{"formula": "Pb2HfTiO6", "sg": "R3m", "case": "compare: mixture", "xc": "LDA against the same mixture", "LDA energy relative to the mixture of competing phases [meV per atom]": 7}
{"formula": "Al4ScCu3O12", "sg": "Im-3", "case": "compare: mixture", "xc": "LDA against the same mixture", "LDA energy relative to the mixture of competing phases [meV per atom]": 25}
{"formula": "MnNiRb2Br6", "sg": "Fm-3m", "case": "compare: mixture", "xc": "LDA against the same mixture", "LDA energy relative to the mixture of competing phases [meV per atom]": -9}
{"formula": "Mg3B4O9", "sg": "C2/c", "case": "compare: mixture", "xc": "LDA against the same mixture", "LDA energy relative to the mixture of competing phases [meV per atom]": 60}
{"formula": "Pt2W3Ta11Se2", "sg": "P4mm", "case": "compare: mixture", "xc": "LDA against the same mixture", "LDA energy relative to the mixture of competing phases [meV per atom]": 45}
{"formula": "ordered Sc0.5Al0.5N", "sg": "R-3m", "case": "compare: mixture", "xc": "LDA against the same mixture", "LDA energy relative to the mixture of competing phases [meV per atom]": 136}
{"formula": "VWC2", "sg": "P63/mmc", "case": "compare: mixture", "xc": "LDA against the same mixture", "LDA energy relative to the mixture of competing phases [meV per atom]": 30}
{"formula": "Ga2Zn2La", "sg": "I4/mmm", "case": "compare: mixture", "xc": "LDA against the same mixture", "LDA energy relative to the mixture of competing phases [meV per atom]": -21}
{"formula": "SnSc2Rb2Se5", "sg": "P2_1/m", "case": "compare: mixture", "xc": "LDA against the same mixture", "LDA energy relative to the mixture of competing phases [meV per atom]": 44}
{"formula": "ZnTiB2O6", "sg": "R-3", "case": "compare: mixture", "xc": "LDA against the same mixture", "LDA energy relative to the mixture of competing phases [meV per atom]": 66}
{"formula": "IrZr4Si4", "sg": "C2/m", "case": "compare: mixture", "xc": "LDA against the same mixture", "LDA energy relative to the mixture of competing phases [meV per atom]": 8}
{"formula": "Pd4Rh5Ti2Mg", "sg": "Pmm2", "case": "compare: mixture", "xc": "LDA against the same mixture", "LDA energy relative to the mixture of competing phases [meV per atom]": 24}
{"formula": "FeSr2LiN2", "sg": "P4_2/mnm", "case": "compare: mixture", "xc": "LDA against the same mixture", "LDA energy relative to the mixture of competing phases [meV per atom]": 82}
{"formula": "β-AlNi", "case": "compare: mixture", "xc": "LDA against the same mixture", "LDA energy relative to the mixture of competing phases [meV per atom]": -53}
{"formula": "Ba3CeNiO6", "sg": "R-3c", "case": "compare: mixture", "xc": "LDA against the same mixture", "LDA energy relative to the mixture of competing phases [meV per atom]": 75}
{"formula": "PtIr2Mg5", "sg": "I4_1/amd", "case": "compare: mixture", "xc": "LDA against the same mixture", "LDA energy relative to the mixture of competing phases [meV per atom]": 32}
{"formula": "ZnNiGe", "sg": "F-43m", "case": "compare: mixture", "xc": "LDA against the same mixture", "LDA energy relative to the mixture of competing phases [meV per atom]": 63}
{"formula": "Cr2VC2", "sg": "Cmcm", "case": "compare: mixture", "xc": "LDA against the same mixture", "LDA energy relative to the mixture of competing phases [meV per atom]": 81}
{"formula": "ordered Au3Se0.5S1.5", "sg": "P1", "case": "compare: mixture", "xc": "LDA against the same mixture", "LDA energy relative to the mixture of competing phases [meV per atom]": 32}
{"formula": "Rb2MoSe4", "sg": "Pnma", "case": "compare: mixture", "xc": "LDA against the same mixture", "LDA energy relative to the mixture of competing phases [meV per atom]": 58}
{"formula": "GaTiOs2", "sg": "Fm-3m", "case": "compare: mixture", "xc": "LDA against the same mixture", "LDA energy relative to the mixture of competing phases [meV per atom]": 63}
{"formula": "Nb2Ti4Mg3N9", "sg": "I4_1/a", "case": "compare: mixture", "xc": "LDA against the same mixture", "LDA energy relative to the mixture of competing phases [meV per atom]": 43}
{"formula": "TiP2", "sg": "Pnma", "case": "compare: mixture", "xc": "LDA against the same mixture", "LDA energy relative to the mixture of competing phases [meV per atom]": -115}
{"formula": "CrBe2SrN4", "sg": "P31c", "case": "compare: mixture", "xc": "LDA against the same mixture", "LDA energy relative to the mixture of competing phases [meV per atom]": 37}
{"formula": "ordered Na0.5Li0.5BO2", "sg": "P2_1/c", "case": "compare: mixture", "xc": "LDA against the same mixture", "LDA energy relative to the mixture of competing phases [meV per atom]": 56}
{"formula": "IrCu2O3", "sg": "C2/m", "case": "compare: mixture", "xc": "LDA against the same mixture", "LDA energy relative to the mixture of competing phases [meV per atom]": 126}
{"formula": "BePO3F", "sg": "R3", "case": "compare: mixture", "xc": "LDA against the same mixture", "LDA energy relative to the mixture of competing phases [meV per atom]": 39}
{"formula": "Lu6Sr4O13", "sg": "P2_1/m", "case": "compare: mixture", "xc": "LDA against the same mixture", "LDA energy relative to the mixture of competing phases [meV per atom]": 24}
{"formula": "Cu2MnO4", "sg": "Imma", "case": "compare: mixture", "xc": "LDA against the same mixture", "LDA energy relative to the mixture of competing phases [meV per atom]": 30}
{"formula": "tetragonal CuMnAs", "case": "compare: mixture", "xc": "LDA against the same mixture", "LDA energy relative to the mixture of competing phases [meV per atom]": 134}
{"formula": "β-Cu2P2O7", "case": "compare: mixture", "xc": "LDA against the same mixture", "LDA energy relative to the mixture of competing phases [meV per atom]": -18}
{"formula": "Nd3Li5C2", "sg": "P4/mmm", "case": "compare: mixture", "xc": "LDA against the same mixture", "LDA energy relative to the mixture of competing phases [meV per atom]": 42}